Relaxed structures from a DFT study of C on Ga's site in Ga3AlP4 (P-43m)

They can include metastable forms and reference structures, such as a clean host or a free molecule. Learned potentials proposed many of the starting structures, and made any amorphous part.

A periodic cell (Al6CGa17P24, charge +1), relaxed in r2SCAN with forces of up to 0.19 eV/Å left:
48
Lattice="-5.4595 -5.4595 5.4595 -5.4595 5.4595 5.4595 -5.4595 0 -10.9189" pbc="T T T"
Ga -8.116 0.072 -8.238
P -6.596 1.603 -7.048
P -9.514 -1.312 -6.86
Al -5.42 0.08 -5.529
Ga -8.121 2.79 -5.503
Al -10.953 -5.381 -5.389
Ga -8.252 -2.671 -5.417
Al -10.872 -0.058 -5.406
P -6.811 -1.311 -4.157
P -9.515 1.382 -4.138
P -9.775 -3.859 -3.873
P -12.058 -1.57 -3.874
Ga -8.25 -0.058 -2.777
C -10.921 -2.714 -2.727
Ga -13.585 -0.057 -2.681
Ga -2.727 -0.003 -2.729
Ga -10.916 2.733 -2.731
Ga -5.484 2.725 -2.693
P -9.777 -1.571 -1.584
P -4.088 -1.385 -1.379
P -6.874 1.308 -1.37
P -9.554 4.089 -1.356
P -15.023 -1.311 -1.301
P -12.317 1.382 -1.321
Ga -8.244 -2.767 -0.067
Al -10.963 -0.059 -0.053
Al -5.464 -0.016 -0.013
Ga -8.188 2.706 0.006
P -6.852 -1.386 1.313
P -9.551 1.296 1.318
P -9.565 -4.08 1.375
P -12.318 -1.313 1.402
P -4.111 1.372 1.378
P -6.828 4.071 1.381
Ga -5.429 -2.733 2.693
Ga -8.188 -0.038 2.73
Ga -10.906 2.727 2.667
Ga -13.716 0.072 2.776
Ga -5.466 2.725 2.793
P -6.807 -4.08 4.086
P -9.523 -1.386 4.149
P -6.825 1.295 4.142
P -12.262 1.373 4.08
Ga -8.13 -2.768 5.526
Al -10.912 -0.017 5.475
Ga -8.188 2.707 5.453
P -9.501 1.309 6.83
P -6.819 4.088 6.815

A periodic cell (Al6CGa17P24, charge -1), relaxed in r2SCAN with forces of up to 0.14 eV/Å left:
48
Lattice="-5.4595 -5.4595 5.4595 -5.4595 5.4595 5.4595 -5.4595 0 -10.9189" pbc="T T T"
P -6.684 1.499 -7.176
P -9.569 4.087 -6.805
Al -5.455 0.106 -5.578
Ga -8.088 2.749 -5.555
Ga -8.282 -2.716 -5.358
Al -10.875 -0.128 -5.342
P -6.83 -1.271 -4.142
P -9.487 1.359 -4.129
P -9.903 -3.966 -3.965
P -12.133 -1.72 -3.952
C -11.378 -3.194 -3.184
Ga -5.473 -2.683 -2.765
Ga -2.775 0.012 -2.762
Ga -13.537 -0.128 -2.687
Ga -8.198 0.008 -2.655
Ga -10.923 2.713 -2.741
P -6.844 -4.043 -1.364
P -9.596 -1.36 -1.411
P -4.099 -1.369 -1.36
P -6.793 1.399 -1.36
P -9.556 4.095 -1.364
P -12.307 1.359 -1.302
Ga -8.222 -2.612 -0.034
Al -10.834 0.004 -0.008
Al -5.462 0.005 0.003
Al -0.048 0.003 0.006
Ga -8.181 2.731 0.004
P -9.574 -4.043 1.325
P -6.789 -1.372 1.381
P -12.321 -1.27 1.36
P -9.529 1.388 1.395
P -4.103 1.35 1.366
P -6.829 4.09 1.382
Ga -5.428 -2.786 2.729
Ga -10.943 -2.674 2.713
Ga -8.163 -0.005 2.747
Ga -2.729 -0.011 2.728
Ga -13.756 0.11 2.745
Ga -5.461 2.69 2.765
P -6.851 -4.113 4.066
P -4.099 -1.393 4.092
P -9.555 -1.349 4.095
P -6.795 1.284 4.179
Ga -8.188 -2.743 5.464
Al -10.932 0.008 5.451
Ga -8.197 2.688 5.459
P -9.492 1.275 6.843
P -6.847 4.064 6.812

A periodic cell (Al6CGa17P24, atomic moments summing to 0.5 μB), relaxed in r2SCAN with forces of up to 0.25 eV/Å left:
48
Lattice="-5.4595 -5.4595 5.4595 -5.4595 5.4595 5.4595 -5.4595 0 -10.9189" pbc="T T T"
P -6.663 1.532 -7.124
P -9.58 4.105 -6.793
Al -5.442 0.084 -5.561
Ga -8.119 2.767 -5.533
Ga -8.271 -2.699 -5.398
Al -10.867 -0.103 -5.38
P -6.83 -1.293 -4.153
P -9.5 1.359 -4.127
P -9.859 -3.934 -3.942
P -12.117 -1.659 -3.936
C -11.167 -2.966 -2.97
Ga -5.472 -2.708 -2.777
Ga -2.767 0 -2.758
Ga -13.572 -0.108 -2.687
Ga -8.221 -0.031 -2.693
Ga -10.925 2.717 -2.74
Ga -5.492 2.753 -2.726
P -6.839 -4.066 -1.374
P -9.645 -1.424 -1.448
P -4.105 -1.378 -1.371
P -6.831 1.361 -1.367
P -9.56 4.083 -1.365
P -12.315 1.358 -1.319
Ga -8.231 -2.669 -0.046
Al -10.879 -0.021 -0.026
Al -5.473 -0.009 -0.008
Al -0.057 0.024 0.018
Ga -8.188 2.716 0.005
P -9.576 -4.058 1.338
P -6.813 -1.381 1.359
P -12.323 -1.294 1.368
P -9.543 1.354 1.368
P -4.118 1.355 1.364
P -6.834 4.082 1.376
Ga -5.431 -2.77 2.709
Ga -8.178 -0.02 2.737
Ga -2.703 0.02 2.689
Ga -13.747 0.081 2.754
Ga -5.477 2.698 2.769
P -6.846 -4.103 4.066
P -9.546 -1.369 4.111
P -4.077 -1.36 4.064
P -6.809 1.282 4.163
Ga -8.2 2.692 5.445
Ga -8.179 -2.76 5.478
Al -10.93 -0.006 5.454
P -9.499 1.285 6.829
P -6.842 4.064 6.805

A periodic cell (Al6CGa17P24, atomic moments summing to 0.5 μB), relaxed in r2SCAN with forces of up to 0.43 eV/Å left:
48
Lattice="-5.4595 -5.4595 5.4595 -5.4595 5.4595 5.4595 -5.4595 0 -10.9189" pbc="T T T"
P -6.687 1.51 -7.101
P -9.579 4.093 -6.792
Al -5.452 0.068 -5.549
Ga -8.133 2.759 -5.519
Ga -8.262 -2.698 -5.401
Al -10.875 -0.103 -5.384
P -6.833 -1.307 -4.134
P -9.514 1.352 -4.122
P -9.839 -3.957 -3.954
P -12.141 -1.649 -3.955
C -11.134 -2.937 -2.931
Ga -5.474 -2.725 -2.758
Ga -2.761 -0.016 -2.755
Ga -13.579 -0.11 -2.683
Ga -8.223 -0.032 -2.692
Ga -10.931 2.708 -2.735
Ga -5.493 2.744 -2.722
P -6.85 -4.076 -1.364
P -9.627 -1.409 -1.419
P -4.1 -1.389 -1.366
P -6.829 1.353 -1.363
P -9.568 4.07 -1.357
P -12.314 1.349 -1.315
Ga -8.238 -2.687 -0.027
Al -10.885 -0.023 -0.013
Al -5.473 -0.02 -0.006
Al -0.056 0.012 0.02
Ga -8.191 2.703 0.006
P -9.583 -4.077 1.348
P -6.814 -1.39 1.364
P -12.327 -1.303 1.374
P -9.548 1.35 1.38
P -4.119 1.348 1.36
P -6.834 4.065 1.378
Ga -5.435 -2.77 2.715
Ga -8.181 -0.029 2.739
Ga -2.71 0.01 2.684
Ga -13.749 0.062 2.765
Ga -5.478 2.684 2.768
P -6.842 -4.117 4.066
P -9.553 -1.373 4.113
P -4.078 -1.365 4.071
P -6.817 1.28 4.162
Ga -8.183 -2.771 5.468
Al -10.938 -0.015 5.459
Ga -8.206 2.678 5.457
P -9.512 1.275 6.837
P -6.847 4.054 6.807

A periodic cell (Al6CGa17P24, atomic moments summing to 0.4 μB), relaxed in r2SCAN with forces of up to 0.11 eV/Å left:
48
Lattice="-5.4595 -5.4595 5.4595 -5.4595 5.4595 5.4595 -5.4595 0 -10.9189" pbc="T T T"
Ga -8.111 0.07 -8.219
P -6.616 1.563 -7.021
P -9.52 -1.321 -6.851
Al -5.435 0.076 -5.528
Ga -8.114 2.778 -5.517
Al -10.938 -5.383 -5.391
Ga -8.26 -2.686 -5.404
Al -10.883 -0.064 -5.395
P -6.809 -1.318 -4.149
P -9.514 1.382 -4.135
P -9.757 -3.901 -3.9
P -12.082 -1.542 -3.9
Ga -8.254 -0.064 -2.766
C -10.922 -2.724 -2.725
Ga -13.582 -0.061 -2.696
Ga -2.727 -0.007 -2.728
Ga -10.916 2.726 -2.73
Ga -5.479 2.728 -2.702
P -9.756 -1.541 -1.554
P -4.099 -1.38 -1.372
P -6.868 1.319 -1.373
P -9.552 4.09 -1.358
P -15.024 -1.318 -1.313
P -12.317 1.38 -1.325
Ga -8.261 -2.747 -0.076
Al -10.952 -0.064 -0.06
Al -5.472 -0.008 -0.005
Ga -8.187 2.71 0.006
P -6.856 -1.38 1.323
P -9.56 1.31 1.318
P -9.562 -4.084 1.374
P -12.311 -1.325 1.393
P -4.098 1.368 1.37
P -6.817 4.077 1.376
Ga -5.433 -2.727 2.7
Ga -8.188 -0.017 2.73
Ga -10.917 2.722 2.679
Ga -13.72 0.071 2.754
Ga -5.453 2.719 2.781
P -6.808 -4.081 4.086
P -9.521 -1.38 4.137
P -6.813 1.308 4.144
P -12.275 1.37 4.088
Ga -8.114 -2.746 5.534
Al -10.907 -0.009 5.468
Ga -8.188 2.709 5.453
P -9.508 1.321 6.832
P -6.819 4.088 6.816

A periodic cell (Al12CGa35P48, charge +1), relaxed in r2SCAN with forces of up to 0.10 eV/Å left:
96
Lattice="5.4595 10.9189 5.4595 5.4595 5.4595 -10.9189 -5.4595 10.9189 -5.4595" pbc="T T T"
P 1.147 17.977 -14.801
Ga 0.002 13.653 -13.651
Ga 2.668 16.452 -13.604
P 1.375 15.006 -12.277
P 4.045 23.163 -12.291
P 4.125 12.257 -12.245
Al 0.048 16.45 -10.986
Ga 2.673 19.088 -10.974
Ga 2.792 8.178 -10.862
Al 0.013 10.93 -10.906
Al 5.506 10.874 -10.864
Ga 2.747 13.639 -10.903
Ga -2.709 13.677 -10.932
Al 5.466 16.394 -10.909
Al 5.448 21.84 -10.921
Al 5.418 5.534 -10.849
P -1.337 15.075 -9.608
P 4.057 20.475 -9.589
P 6.821 23.205 -9.553
P 1.404 12.256 -9.528
P 4.098 15.029 -9.55
P 1.362 17.758 -9.55
P 4.316 9.368 -9.338
Ga 2.802 5.54 -8.231
Ga -0.005 8.216 -8.181
C 5.461 8.206 -8.186
Ga -2.746 10.949 -8.169
Ga 8.125 10.877 -8.235
Ga 0.001 13.671 -8.183
Ga 5.463 13.666 -8.185
Ga 2.737 16.395 -8.183
Ga 5.464 19.12 -8.185
Ga 2.727 21.844 -8.198
Ga 2.794 10.88 -8.138
P 4.319 7.06 -7.039
P 6.606 9.363 -7.041
P 1.347 9.589 -6.812
P -1.414 12.326 -6.779
P 4.098 12.312 -6.81
P 1.361 15.043 -6.82
P 6.824 15.037 -6.826
P 4.097 17.765 -6.816
P 1.366 20.495 -6.816
P 6.865 20.487 -6.787
P 4.103 23.205 -6.828
Al 0.027 5.487 -5.479
Ga 2.793 8.26 -5.519
Al 5.423 10.87 -5.517
Ga 8.175 13.643 -5.474
Ga 2.724 13.68 -5.45
Al 0.005 16.42 -5.458
Al 5.46 16.396 -5.459
Ga -2.744 8.218 -5.444
Al -0.022 10.954 -5.436
Ga -2.792 13.716 -5.405
Ga 2.733 19.134 -5.445
P 1.412 6.87 -4.152
P -1.415 9.611 -4.07
P 4.091 9.584 -4.078
P 6.816 12.246 -4.148
P 1.359 12.316 -4.093
P -1.356 15.039 -4.101
P 4.095 15.042 -4.091
P 9.547 15.009 -4.104
P 1.354 17.787 -4.074
P 6.822 17.772 -4.092
P 4.089 20.509 -4.076
Ga 2.752 5.498 -2.757
Ga 5.494 13.672 -2.763
Ga 0.005 2.758 -2.737
Ga -2.716 5.474 -2.719
Ga 0.009 8.211 -2.729
Ga 5.467 8.215 -2.726
Ga 2.731 10.965 -2.72
Ga 0.003 13.676 -2.724
Ga 2.735 16.416 -2.725
Ga -0.033 19.132 -2.696
P 1.378 4.132 -1.392
P 4.099 6.855 -1.371
P 1.37 9.583 -1.367
P -1.356 12.302 -1.363
P 4.121 12.328 -1.37
P 1.374 15.04 -1.368
P 6.887 15.073 -1.393
P 4.095 17.78 -1.349
P 1.339 20.537 -1.308
Ga 2.739 8.219 -0.006
Al 5.469 10.952 0.003
Ga 2.743 13.677 0
P 1.365 6.854 1.354
P 4.1 9.584 1.364
P 1.373 12.308 1.363
P 6.836 12.323 1.36
P 4.114 15.051 1.355
Ga 2.732 10.939 2.728
P 4.104 12.306 4.091

A periodic cell (Al12CGa35P48, charge -1), relaxed in r2SCAN with forces of up to 0.13 eV/Å left:
96
Lattice="5.4595 10.9189 5.4595 5.4595 5.4595 -10.9189 -5.4595 10.9189 -5.4595" pbc="T T T"
P 1.02 17.864 -14.893
Ga 2.751 10.919 -13.62
Ga 0 13.66 -13.648
Ga 2.621 16.497 -13.62
Ga 2.726 21.838 -13.541
P 1.379 15.001 -12.273
P 4.072 17.785 -12.262
P 4.144 12.217 -12.215
Al 0.026 16.482 -11.038
Al 0.022 10.919 -10.893
Ga 2.746 13.621 -10.905
Ga -2.716 13.67 -10.915
Al 5.44 16.387 -10.935
Ga 2.713 19.226 -10.934
Al 5.495 10.791 -10.802
P 4.093 15.018 -9.555
P -1.328 15.075 -9.616
P 1.373 17.782 -9.592
P 1.43 12.222 -9.512
P 6.84 12.259 -9.528
P 4.125 20.499 -9.524
P 4.244 9.191 -9.418
C 4.985 7.689 -8.666
Ga 0.006 8.185 -8.191
Ga 2.854 10.794 -8.159
Ga -2.726 10.943 -8.169
Ga 0 13.649 -8.19
Ga 5.454 13.632 -8.194
Ga 2.711 16.396 -8.213
Ga 5.471 19.112 -8.179
Ga 2.751 21.859 -8.171
P 4.229 6.94 -7.186
P 6.797 9.548 -6.86
P 1.36 9.556 -6.816
P -1.42 12.325 -6.762
P 4.13 12.259 -6.803
P 1.365 15.019 -6.829
P 6.817 15.003 -6.829
P 4.086 17.748 -6.831
P 1.365 20.48 -6.832
P 6.832 20.477 -6.808
P 4.121 23.215 -6.797
Ga 2.855 8.209 -5.573
Al 0.014 5.479 -5.453
Al 5.564 10.906 -5.466
Ga 2.736 13.634 -5.473
Ga 8.191 13.635 -5.458
Al -0.012 16.372 -5.454
Al 5.439 16.366 -5.473
Al 10.871 16.386 -5.454
Ga 2.727 19.117 -5.457
Ga 8.194 19.088 -5.454
Ga -2.728 8.215 -5.444
Al -0.02 10.924 -5.448
Ga -2.832 13.676 -5.335
P 1.427 6.863 -4.158
P -1.423 9.613 -4.056
P 4.123 9.579 -4.115
P 1.358 12.287 -4.102
P 6.833 12.307 -4.062
P -1.38 15.044 -4.063
P 4.083 15.013 -4.092
P 9.532 15.001 -4.102
P 1.361 17.749 -4.098
P 6.796 17.727 -4.116
P 4.092 20.484 -4.08
Ga -0.003 2.726 -2.725
Ga 2.74 5.467 -2.749
Ga 0.003 8.185 -2.731
Ga 5.458 8.19 -2.745
Ga 2.731 10.913 -2.746
Ga -0.012 13.651 -2.73
Ga 5.457 13.657 -2.716
Ga 2.727 16.387 -2.723
Ga 8.177 16.378 -2.747
Ga 0.014 19.129 -2.722
P 1.376 4.097 -1.375
P 4.095 6.825 -1.368
P 1.364 9.556 -1.366
P 4.09 12.281 -1.362
P 1.361 15.02 -1.364
P 6.819 15.025 -1.354
P 4.094 17.759 -1.353
P 1.366 20.503 -1.352
P -1.32 17.769 -1.347
Ga 2.719 8.172 0.006
Al 5.467 10.923 -0.001
Ga 2.731 13.656 -0.001
Al 0.024 16.395 0.025
P 4.096 9.554 1.354
P 1.355 12.286 1.352
P 6.833 12.298 1.362
P 4.104 15.026 1.367
P 1.392 17.757 1.389
Ga 2.714 10.906 2.711
P 4.071 12.27 4.066

A periodic cell (Al12CGa35P48, atomic moments summing to 0.5 μB), relaxed in r2SCAN with forces of up to 0.16 eV/Å left:
96
Lattice="5.4595 10.9189 5.4595 5.4595 5.4595 -10.9189 -5.4595 10.9189 -5.4595" pbc="T T T"
P 1.065 17.898 -14.867
Ga 0.003 13.65 -13.648
Ga 2.637 16.476 -13.601
Ga 2.72 21.831 -13.574
P 1.376 14.999 -12.274
P 4.082 17.782 -12.268
P 4.143 12.234 -12.222
Al 0.049 16.47 -11.014
Ga 2.753 8.162 -10.899
Al 0.027 10.924 -10.895
Ga 2.753 13.63 -10.901
Ga -2.707 13.681 -10.919
Ga 2.716 19.198 -10.935
Al 5.515 10.827 -10.832
P 4.099 15.024 -9.552
P -1.324 15.082 -9.611
P 1.379 17.781 -9.577
P 1.426 12.238 -9.514
P 4.12 20.497 -9.532
P 4.261 9.269 -9.398
C 5.182 7.91 -8.463
Ga 2.747 5.486 -8.228
Ga -2.726 10.953 -8.173
Ga 5.461 13.642 -8.193
Ga 0.008 13.665 -8.183
Ga 2.723 16.397 -8.202
Ga 5.478 19.119 -8.174
Ga 2.751 21.859 -8.176
Ga 2.824 10.83 -8.137
P 4.253 6.979 -7.125
P 6.781 9.526 -6.874
P 1.342 9.568 -6.819
P -1.418 12.333 -6.769
P 4.127 12.276 -6.802
P 1.37 15.031 -6.823
P 6.825 15.015 -6.83
P 4.093 17.757 -6.826
P 1.37 20.488 -6.828
P 6.858 20.483 -6.795
P 4.119 23.214 -6.8
Ga 2.821 8.241 -5.554
Al 0.019 5.487 -5.461
Al 5.539 10.907 -5.47
Ga 2.732 13.646 -5.464
Ga 8.19 13.64 -5.462
Al -0.006 16.386 -5.451
Al 5.445 16.371 -5.474
Ga 2.728 19.121 -5.455
Ga -2.725 8.222 -5.442
Al -0.022 10.944 -5.441
Ga -2.823 13.703 -5.371
Al 10.876 16.398 -5.447
P 1.42 6.872 -4.155
P -1.417 9.621 -4.057
P 4.122 9.579 -4.109
P 1.362 12.296 -4.095
P 6.837 12.302 -4.076
P -1.376 15.038 -4.072
P 4.09 15.021 -4.093
P 9.546 15.004 -4.103
P 6.8 17.742 -4.111
P 1.359 17.763 -4.088
P 4.091 20.496 -4.085
Ga 2.751 5.487 -2.755
Ga -2.703 5.47 -2.706
Ga 0.01 8.203 -2.725
Ga 5.464 8.198 -2.737
Ga 2.739 10.927 -2.74
Ga -0.004 13.659 -2.728
Ga 5.478 13.675 -2.727
Ga 2.729 16.394 -2.727
Ga 0.005 19.138 -2.712
Ga 5.453 19.114 -2.733
P 1.375 4.111 -1.395
P 4.102 6.836 -1.367
P 1.371 9.569 -1.366
P 4.107 12.3 -1.369
P 1.367 15.028 -1.365
P 6.853 15.056 -1.366
P -1.337 17.761 -1.351
P 4.093 17.765 -1.353
P 1.37 20.519 -1.339
Ga 2.728 8.187 -0.001
Al -0.009 10.933 -0.009
Al 5.469 10.933 -0.003
Ga 2.737 13.662 -0.005
Al 0.019 16.394 0.018
P 1.385 6.816 1.384
P 4.1 9.563 1.356
P 1.361 12.298 1.354
P 6.837 12.309 1.355
P 4.107 15.036 1.358
P 1.39 17.756 1.38
Ga 2.719 10.916 2.709
Ga 5.458 13.654 2.721
P 4.084 12.281 4.069

A periodic cell (Al12CGa35P48, atomic moments summing to 0.5 μB), relaxed in r2SCAN with forces of up to 0.13 eV/Å left:
96
Lattice="5.4595 10.9189 5.4595 5.4595 5.4595 -10.9189 -5.4595 10.9189 -5.4595" pbc="T T T"
P 1.054 17.898 -14.866
Ga 0.002 13.655 -13.649
Ga 2.636 16.479 -13.593
Ga 2.72 21.837 -13.561
P 1.377 14.997 -12.27
P 4.079 17.785 -12.261
P 4.14 12.232 -12.221
Al 0.054 16.469 -11.009
Ga 2.748 8.163 -10.903
Al 0.022 10.921 -10.897
Ga 2.754 13.631 -10.893
Ga -2.712 13.676 -10.919
Al 5.45 16.394 -10.926
Ga 2.721 19.208 -10.926
Al 5.515 10.828 -10.829
P -1.328 15.08 -9.612
P 1.384 17.783 -9.575
P 1.423 12.23 -9.515
P 4.103 15.026 -9.549
P 4.123 20.505 -9.526
P 4.26 9.257 -9.398
C 5.149 7.868 -8.497
Ga -2.728 10.953 -8.176
Ga 5.462 13.642 -8.192
Ga 0.012 13.667 -8.181
Ga 2.727 16.398 -8.2
Ga 5.477 19.119 -8.174
Ga 2.75 21.863 -8.173
Ga 2.83 10.829 -8.134
P 4.255 6.977 -7.133
P 6.788 9.529 -6.864
P 1.341 9.571 -6.819
P -1.421 12.335 -6.77
P 4.131 12.276 -6.798
P 1.372 15.034 -6.818
P 6.82 15.015 -6.83
P 4.095 17.757 -6.826
P 1.374 20.486 -6.827
P 6.855 20.482 -6.797
P 4.12 23.216 -6.802
Ga 2.825 8.248 -5.557
Al 0.018 5.489 -5.46
Al 5.546 10.909 -5.468
Ga 2.736 13.645 -5.462
Ga 8.189 13.646 -5.463
Al 5.443 16.37 -5.474
Al 10.873 16.394 -5.452
Ga 2.729 19.12 -5.455
Ga -2.729 8.216 -5.446
Al -0.023 10.948 -5.439
Ga -2.826 13.709 -5.365
Al -0.006 16.385 -5.445
P 1.419 6.877 -4.156
P -1.423 9.619 -4.059
P 4.129 9.582 -4.109
P 1.362 12.3 -4.089
P 6.84 12.306 -4.077
P -1.381 15.044 -4.064
P 4.093 15.02 -4.09
P 9.544 15.005 -4.104
P 6.801 17.739 -4.116
P 1.362 17.764 -4.084
P 4.091 20.492 -4.082
Ga 2.75 5.49 -2.753
Ga 8.2 16.401 -2.769
Ga -2.706 5.468 -2.709
Ga 0.009 8.207 -2.72
Ga 5.468 8.199 -2.736
Ga 2.743 10.928 -2.74
Ga -0.009 13.661 -2.723
Ga 5.479 13.673 -2.725
Ga 2.728 16.391 -2.725
Ga 0.003 19.137 -2.711
Ga 5.458 19.11 -2.737
P 1.371 4.113 -1.395
P 4.107 6.835 -1.365
P 1.376 9.572 -1.361
P 4.109 12.301 -1.365
P 1.367 15.026 -1.364
P 6.851 15.056 -1.363
P 4.096 17.765 -1.357
P -1.336 17.765 -1.345
P 1.369 20.518 -1.343
Ga 2.732 8.185 0.004
Al 5.47 10.929 -0.005
Ga 2.736 13.661 -0.003
Al 0.022 16.395 0.017
P 1.388 6.816 1.387
P 4.101 9.565 1.359
P 1.363 12.297 1.357
P 6.83 12.307 1.356
P 4.108 15.035 1.359
P 1.386 17.757 1.382
Ga 2.718 10.913 2.713
Ga 5.454 13.652 2.723
P 4.081 12.279 4.07

A periodic cell (Al6CGa17P24, charge +1), relaxed in HSE06:
48
Lattice="-5.4595 -5.4595 5.4595 -5.4595 5.4595 5.4595 -5.4595 0 -10.9189" pbc="T T T"
Ga -8.111 0.083 -8.248
P -6.599 1.61 -7.047
P -9.503 -1.306 -6.872
Al -5.407 0.09 -5.539
Ga -8.121 2.799 -5.505
Al -10.965 -5.372 -5.38
Ga -8.253 -2.663 -5.415
Al -10.855 -0.067 -5.399
P -6.795 -1.303 -4.172
P -9.51 1.391 -4.139
P -9.773 -3.854 -3.874
P -12.057 -1.57 -3.872
Ga -8.25 -0.068 -2.791
C -10.919 -2.712 -2.726
Ga -13.585 -0.066 -2.67
Ga -2.727 -0.004 -2.729
Ga -10.916 2.736 -2.731
Ga -5.493 2.727 -2.687
P -9.779 -1.568 -1.583
P -4.099 -1.384 -1.383
P -6.884 1.298 -1.376
P -9.546 4.08 -1.35
P -15.039 -1.304 -1.291
P -12.323 1.39 -1.321
Ga -8.251 -2.773 -0.071
Al -10.979 -0.064 -0.057
Al -5.474 -0.019 -0.013
Ga -8.178 2.702 0.015
P -6.861 -1.394 1.311
P -9.557 1.286 1.309
P -9.568 -4.075 1.384
P -12.329 -1.307 1.414
P -4.121 1.373 1.373
P -6.815 4.076 1.385
Ga -5.423 -2.731 2.687
Ga -8.187 -0.035 2.73
Ga -10.907 2.723 2.658
Ga -13.721 0.082 2.788
Ga -5.467 2.721 2.8
P -6.805 -4.075 4.077
P -9.513 -1.395 4.147
P -12.253 1.374 4.087
P -6.814 1.283 4.154
Ga -8.195 2.701 5.444
Ga -8.124 -2.772 5.53
Al -10.9 -0.02 5.473
P -9.492 1.301 6.836
P -6.828 4.079 6.81

A periodic cell (Al6CGa17P24, net moment 1 μB), relaxed in HSE06 with forces of up to 0.16 eV/Å left:
48
Lattice="-5.4595 -5.4595 5.4595 -5.4595 5.4595 5.4595 -5.4595 0 -10.9189" pbc="T T T"
P -6.668 1.528 -7.128
P -9.576 4.113 -6.793
Al -5.438 0.086 -5.569
Ga -8.112 2.771 -5.537
Ga -8.27 -2.693 -5.389
Al -10.867 -0.105 -5.372
P -6.826 -1.282 -4.153
P -9.493 1.363 -4.135
P -9.859 -3.937 -3.946
P -12.121 -1.664 -3.939
C -11.175 -2.978 -2.98
Ga -5.472 -2.701 -2.774
Ga -2.765 -0.001 -2.761
Ga -13.558 -0.105 -2.682
Ga -8.222 -0.026 -2.692
Ga -10.932 2.7 -2.745
P -9.645 -1.422 -1.453
P -6.842 -4.06 -1.373
P -4.101 -1.375 -1.368
P -6.823 1.365 -1.372
P -9.569 4.067 -1.367
P -12.313 1.36 -1.3
Ga -8.24 -2.664 -0.048
Al -10.872 -0.027 -0.024
Al -5.476 -0.01 -0.007
Al -0.06 0.022 0.02
Ga -8.184 2.713 0.007
P -9.581 -4.058 1.339
P -6.814 -1.388 1.358
P -12.332 -1.279 1.37
P -9.55 1.357 1.371
P -4.122 1.361 1.358
P -6.825 4.079 1.378
Ga -5.424 -2.763 2.709
Ga -10.951 -2.694 2.727
Ga -8.175 -0.019 2.733
Ga -2.708 0.021 2.683
Ga -13.757 0.083 2.765
Ga -5.475 2.697 2.777
P -6.838 -4.106 4.058
P -9.542 -1.367 4.112
P -4.073 -1.354 4.071
P -6.808 1.277 4.169
Al -10.933 -0.005 5.449
Ga -8.175 -2.764 5.471
Ga -8.207 2.683 5.451
P -9.502 1.271 6.837
P -6.845 4.058 6.804

A periodic cell (Al6CGa17P24, charge -1), relaxed in HSE06:
48
Lattice="-5.4595 -5.4595 5.4595 -5.4595 5.4595 5.4595 -5.4595 0 -10.9189" pbc="T T T"
P -6.686 1.495 -7.178
P -9.549 -1.391 -6.819
P -9.568 4.091 -6.805
Al -5.442 0.112 -5.586
Ga -8.08 2.753 -5.561
Ga -8.281 -2.714 -5.343
Al -10.865 -0.132 -5.329
P -6.824 -1.256 -4.152
P -9.469 1.359 -4.132
P -9.904 -3.97 -3.966
P -12.134 -1.724 -3.953
C -11.379 -3.198 -3.186
Ga -5.481 -2.67 -2.76
Ga -2.773 0.007 -2.765
Ga -13.526 -0.131 -2.683
Ga -8.202 -0.004 -2.651
Ga -10.928 2.693 -2.748
P -6.847 -4.039 -1.361
P -9.608 -1.363 -1.414
P -4.1 -1.364 -1.352
P -6.794 1.404 -1.374
P -9.566 4.077 -1.371
P -12.312 1.361 -1.288
Ga -8.229 -2.605 -0.039
Al -10.834 -0.001 -0.011
Al -5.477 0.004 0.002
Al -0.052 0.004 0.008
Ga -8.179 2.729 0.006
P -9.57 -4.037 1.329
P -6.787 -1.385 1.388
P -12.331 -1.257 1.358
P -9.547 1.396 1.396
P -4.111 1.351 1.356
P -6.818 4.088 1.38
Ga -5.42 -2.787 2.737
Ga -10.944 -2.66 2.708
Ga -8.161 0.004 2.736
Ga -2.732 -0.006 2.722
Ga -13.766 0.111 2.754
Ga -5.461 2.686 2.77
P -6.854 -4.113 4.065
P -9.547 -1.341 4.088
P -6.787 1.272 4.188
Al -10.929 0.01 5.446
Ga -8.187 -2.738 5.463
Ga -8.196 2.681 5.459
P -9.487 1.266 6.848
P -6.849 4.059 6.814

A periodic cell (Al6CGa17P24, charge +1), relaxed in DD-RSH-CAM:
48
Lattice="-5.4595 -5.4595 5.4595 -5.4595 5.4595 5.4595 -5.4595 0 -10.9189" pbc="T T T"
Ga -8.112 0.084 -8.239
P -6.595 1.612 -7.049
Al -5.418 0.091 -5.54
Ga -8.118 2.791 -5.503
Al -10.955 -5.369 -5.379
Ga -8.255 -2.671 -5.418
Al -10.867 -0.069 -5.398
P -6.802 -1.302 -4.173
P -9.517 1.382 -4.142
P -9.777 -3.851 -3.871
P -12.054 -1.573 -3.868
Ga -8.252 -0.066 -2.784
C -10.92 -2.712 -2.727
Ga -13.583 -0.065 -2.676
Ga -2.727 0.003 -2.729
Ga -10.916 2.735 -2.731
Ga -5.492 2.726 -2.688
P -9.782 -1.572 -1.588
P -4.093 -1.385 -1.383
P -6.876 1.294 -1.371
P -9.553 4.091 -1.351
P -15.033 -1.302 -1.287
P -12.315 1.382 -1.317
Ga -8.25 -2.765 -0.072
Al -10.966 -0.067 -0.059
Al -5.463 -0.02 -0.015
Ga -8.183 2.703 0.009
P -6.85 -1.39 1.304
P -9.554 1.282 1.31
P -9.572 -4.077 1.374
P -12.32 -1.304 1.407
P -4.121 1.372 1.374
P -6.821 4.074 1.384
Ga -5.423 -2.732 2.688
Ga -8.187 -0.045 2.73
Ga -10.906 2.724 2.655
Ga -13.721 0.083 2.778
Ga -5.467 2.723 2.804
P -6.801 -4.076 4.087
P -4.053 -1.304 4.054
P -12.254 1.373 4.085
P -9.525 -1.39 4.155
P -6.819 1.28 4.153
Ga -8.125 -2.765 5.532
Al -10.911 -0.019 5.475
Ga -8.191 2.702 5.45
P -9.499 1.296 6.831
P -6.821 4.09 6.811
